Computed values

- AuCu5In2 (I4/mmm): DFT (PBEsol) lowest optical phonon at the zone centre (negative if imaginary) -28.79 cm⁻¹
- SBr (Aea2), at a pressure of 2 GPa: r2SCAN+D3(BJ) lowest optical phonon at the zone centre (negative if imaginary) 39.87 cm⁻¹
- cesium azide (R-3m): DFT-LDA formation energy -0.36 eV per atom [experiment: CsN3 (I4/mcm): formation enthalpy -9.92 kJ/mol]
- molybdenum diphosphide (Cmc21), biaxial ε∥ = -1%, (100) plane: DFT-LDA density of states within about 0.2 eV of the Fermi level 0.171 states/eV per atom, energy relative to the unstrained cell 4.029 meV/atom, mean in-plane stress, positive in tension -4.469 GPa
- NaInW2O8 (P-3m1): optB88-vdW hole mass (harmonic mean over directions) 2.768 m_e
- KLiMgO2 (C2/m): HSE06 hybrid DFT formation energy -1.98 eV per atom
- SnHfSSe3 (P3m1): r2SCAN+D3(BJ) hole mass (harmonic mean over directions) 0.297 m_e
- LiO2Cl (Cmcm): r2SCAN+D4 static dielectric constant 5.0
- RbLaSnBr6 (P312), biaxial ε∥ = +2%, (11-20) plane: HSE06 hybrid DFT calculated smallest direct gap 4.334 eV
- Ca2AgInTe4 (I-42m): PET-MAD-S 1.6+D3(BJ) (machine-learned potential) lowest optical phonon at the zone centre (negative if imaginary) 25.30 cm⁻¹, mean lattice thermal conductivity at 300 K 0.429 W/(m K), lattice thermal conductivity across the c axis at 300 K 0.493 W/(m K), lattice thermal conductivity along the c axis at 300 K 0.303 W/(m K), mean lattice thermal conductivity at 300 K with a single isotope of each element 0.430 W/(m K)
- Ca2AgAu (Amm2): rSCAN volume 26.0 Å³ per atom
- TiZrSeTe3 (P3m1): SOGGA calculated band gap 0.00 eV
- Cs2RbTlCl4 (I4/mmm), +1% uniaxial strain along [001]: PET-OMAD-S (machine-learned potential) energy relative to the unstrained cell 0.395 meV/atom, uniaxial stress, positive in tension 0.335 GPa
- Mg2Zn2S3Te (P3m1), at a pressure of 4 GPa: DFT (PBEsol) lowest optical phonon at the zone centre (negative if imaginary) 26.14 cm⁻¹
- La2Fe2Al2C (C2/m): r2SCAN meta-GGA (remark: without LO-TO splitting) highest zone-center phonon frequency 831 cm⁻¹
- ordered Mg0.25Cd0.75 (I4/mmm): HSE06 hybrid DFT calculated band gap 0.00 eV [experiment: Mg0.25Cd0.75 (DO_19, P63/mmc): band gap 0 eV (a metal, no gap)]
- LaMn2Ga2 (I4/mmm): DFT-LDA (remark: not the ground state) formation energy -0.10 eV per atom
- SrW2O6 (C2/m), (001) plane strained biaxially by -1.5%, remaining dimensions unchanged: HSE06 hybrid DFT (remark: without LO-TO splitting) highest zone-center phonon frequency 810 cm⁻¹
- TiAu4 (I4/m), [100] axis strained uniaxially by +0.75%: MACE-MPA-0 (machine-learned potential) energy relative to the unstrained cell 0.239 meV/atom, uniaxial stress, positive in tension 0.588 GPa
- Zr2Nb2AlGa (Cmcm): DFT-LDA (remark: doubtful: it includes the strain energy of another functional's geometry) energy of mixing from ZrNbGa and ZrNbAl in the I4/mmm structure 2.365 meV/atom
- Pb6CdSe7 (I4/mmm): r2SCAN meta-GGA volume 28.7 Å³ per atom
- ZrSnSe4 (P2/m): vdW-DF-cx calculated band gap 0.00 eV
- La2Ge2Se (R-3m), at a pressure of 4 GPa: r2SCAN meta-GGA lowest optical phonon at the zone centre (negative if imaginary) 99.02 cm⁻¹
- MgHfZn (P4/nmm): N12 (remark: without LO-TO splitting) highest zone-center phonon frequency 260 cm⁻¹